Calculated properties

- thermal ALD of Ru on Ru(0001) using RuOF$_{4}$ and SiH$_{4}$, doses: 10 Pa for 2 s then 100 Pa for 10 s, with 5 s purges: a mean-field microkinetic model on r²SCAN+rVV10//rev-vdW-DF2 (worse than guessing on published processes) (remark: this model missed its lab check; some by-products' volatility is assumed; no growth of Ru, with solid SiO2 favoured; that may be false, as this functional puts deposition too far uphill) net Ru atom uptake per ALD cycle at 100 °C 0.00 atoms/nm²